Calculated properties

Crystal & Space group & System & Theory & Maximum long-time d-shell magnetic moment in the paramagnetic phase [μ_B] & Largest equal-time local magnetic moment of any d shell [μ_B] \\
\hline
(100)-oriented CdNiF$_{4}$ surface & Cmmm & film thickness 10.4 Å & PBEsol+DMFT & 1.943 & 1.958 \\
RhCr$_{3}$S$_{6}$ & R-3 & Sn$_\text{Cr}$ defect (site 2 of 2), 1 out of 9 & PBEsol+DMFT & 3.086 & 3.332 \\